{"formula": "tetragonal Ti7Bi", "sg": "No. 139", "case": "point defect Nb_Ti (next to 4 Bi and 8 Ti), 1 of 28 replaced", "xc": "SevenNet-0 (machine-learned potential)", "substitution energy [eV]": 0.39}
{"formula": "Mg2HfO4", "sg": "C2/m", "case": "(100) surface, 5.3 Å film", "xc": "PBEsol", "ionization potential [eV]": 6.11}
{"formula": "H2CdO2", "sg": "Cm", "case": "Zn substituting for Cd, 1 in 6", "xc": "r2SCAN", "lattice constant a [Å]": 6.490, "lattice constant b [Å]": 10.13, "lattice constant c [Å]": 3.380, "mean distance from the doped site to its 6 nearest neighbours [Å]": 2.159, "change in volume per atom [%]": -3.507}
{"formula": "CaGeO3", "sg": "C2/c", "case": "(001) surface, 8.0 Å film", "xc": "HSE06", "electron affinity [eV]": 2.98}
{"formula": "rhombohedral Pd6Ga6Al2Cd", "sg": "No. 148", "xc": "optPBE-vdW", "energy of mixing from Pd2Ga2Al and Pd2Ga2Cd in the P-3m1 structure [meV/atom]": -0.555}
{"formula": "orthorhombic Mg3CdO4", "sg": "No. 31", "xc": "LDA", "calculated widest gap near the Fermi level [eV]": 2.057, "calculated gap between filled and empty levels [eV]": 2.057}
{"formula": "Hg2ZnS3", "sg": "Cmc21", "case": "(100) surface, 12.1 Å film", "xc": "HSE06", "calculated band gap [eV]": 1.95}
{"formula": "spinel Ni2GeO4", "case": "point defect Rh_Ni, 1 of 8 replaced", "xc": "HSE06", "remark": "doubtful", "calculated widest gap near the Fermi level [eV]": 1.647, "calculated gap between filled and empty levels [eV]": 1.647, "net spin moment of the cell [μB]": 13, "largest spin moment on one atom [μB]": 1.722}
{"formula": "(010) orthorhombic Hf3Rh2CuGaAl2 surface", "sg": "No. 38", "case": "18.5 Å thick film", "xc": "r2SCAN+SOC", "calculated band gap [eV]": 0.00}
{"formula": "(11-20) trigonal K2SiH6 surface", "case": "5.3 Å thick film", "xc": "LDA", "ionization potential [eV]": 3.37}
{"formula": "MnPt7Si2", "sg": "I4/mmm", "xc": "r2SCAN", "remark": "not the ground state", "formation energy [eV per atom]": -0.68}
{"formula": "HfZr2Rh3", "sg": "Immm", "case": "(001) surface, 14.9 Å film", "xc": "PBEsol", "surface energy [J/m²]": 1.70}
{"formula": "orthorhombic Ag2SiSeTe2", "sg": "No. 36", "xc": "MACE-MPA-0 (machine-learned potential)", "bulk modulus [GPa]": 37}
{"formula": "Y3AuZn2", "sg": "P4/mmm", "xc": "PBEsol", "volume [Å³ per atom]": 21.9}
{"formula": "perovskite YGaO3", "sg": "No. 62", "xc": "MACE-MPA-0+D3(BJ) (machine-learned potential)", "shear modulus (Hill average) [GPa]": 86.34, "Young's modulus (Hill average) [GPa]": 224.7, "Poisson's ratio (Hill average)": 0.301}
{"formula": "Cu8Zn2GaGe", "sg": "P-1", "xc": "PBEsol", "density [g/cm³]": 8.747, "mean distance to the nearest neighbour [Å]": 2.546, "lattice constant a [Å]": 4.508, "lattice constant b [Å]": 5.449, "lattice constant c [Å]": 6.657, "mean distance from Ga to its 12 nearest neighbours [Å]": 2.606}
{"formula": "rhombohedral SnGe2Si3N8", "sg": "No. 166", "case": "point defect Ge_Si^{0}, vs. pure elements, 28 atoms/cell", "xc": "PBEsol", "formation energy [eV]": 2.52}
{"formula": "(100) tetragonal MgAg2SiTe4 surface", "sg": "No. 121", "case": "15.7 Å thick film", "xc": "PBEsol", "ionization potential [eV]": 5.47}
{"formula": "BeHg3S4", "sg": "I-42m", "case": "Ag substituting for Hg (site 1 of 2), 1 in 24", "xc": "r2SCAN", "lattice constant a [Å]": 5.665, "lattice constant c [Å]": 11.12, "mean distance from the doped site to its 4 nearest neighbours [Å]": 2.533, "change in volume per atom [%]": -0.419}
{"formula": "tetragonal TiWPt2Si4", "sg": "No. 123", "xc": "HSE06", "density of states within about 0.4 eV of the Fermi level [states/eV per atom]": 0.363}
{"formula": "monoclinic Au4InSb3", "sg": "No. 8", "xc": "r2SCAN", "remark": "doubtful: it includes the strain energy of another functional's geometry", "energy of mixing from AuSb and AuIn in the P21/m structure [meV/atom]": 5.014}
{"formula": "(100) tetragonal In5AsSb4 surface", "sg": "No. 82", "case": "20.3 Å thick film", "xc": "WC", "remark": "doubtful: it includes the strain energy of another functional's geometry", "surface energy [J/m²]": 0.59}
{"formula": "TiFeCuAl", "sg": "F-43m", "case": "(110) surface, 8.3 Å film", "xc": "rMS-RPBEl", "net magnetic moment [μB per atom]": 0.22}
{"formula": "monoclinic Sc2MnNiO6", "sg": "No. 14", "xc": "HISS", "remark": "not the ground state", "net magnetic moment [μB per atom]": 0.50}
{"formula": "(11-20) hexagonal InVSe2 surface", "sg": "No. 187", "case": "4.9 Å thick film", "xc": "PET-OMAD-S (machine-learned potential)", "surface energy [J/m²]": 0.91}
{"formula": "monoclinic SnGe7Se3Te5", "sg": "No. 6", "case": "point defect S_Te (site 2 of 5), 1 of 10 replaced", "xc": "r2SCAN", "lattice constant a [Å]": 8.844, "lattice constant b [Å]": 4.101, "lattice constant c [Å]": 12.38, "mean distance from the doped site to its 6 nearest neighbours [Å]": 2.987, "change in volume per atom [%]": -1.484}
{"formula": "rhombohedral CsCrSe2", "sg": "No. 166", "xc": "PBEsol", "lowest optical phonon at the zone centre (negative if imaginary) [cm⁻¹]": 61.51}
{"formula": "(11-20) hexagonal LaCo2 surface", "sg": "No. 191", "case": "7.8 Å thick film", "xc": "r2SCAN", "calculated band gap [eV]": 0.00}
{"formula": "orthorhombic Ti2VO6", "sg": "No. 58", "xc": "PBEsol", "calculated band gap [eV]": 0.00}
{"formula": "(100) tetragonal GdPt2Ge2 surface", "sg": "No. 129", "case": "4.3 Å thick film", "xc": "PBEsol", "mean distance to the nearest neighbour [Å]": 2.521, "distance between the film's outermost nuclei [Å]": 3.423, "shortest distance between two atoms [Å]": 2.453}
{"formula": "cubic ScNiSn", "sg": "No. 216", "xc": "PBEsol", "bulk modulus [GPa]": 105}
{"formula": "monoclinic HfSn2PtSe8", "sg": "No. 8", "case": "isolated sheet, layer count 2", "xc": "HLE17", "electron affinity [eV]": 6.31}